Q: What does HSE give for vanadium at an interstitial site in Si (charge +2, spin 3/2, about Td symmetry, nucleus: Si with 4 Si at 2.35 to 2.36 Å, 6.09 Å from the atom with the most spin, mean of 24 alike) (remark: the isotropic part lacks core polarization)?
A: The isotropic ²⁹Si hyperfine coupling a is -0.56 MHz and the axial ²⁹Si hyperfine coupling b (A∥ = a + 2b) is -0.12 MHz.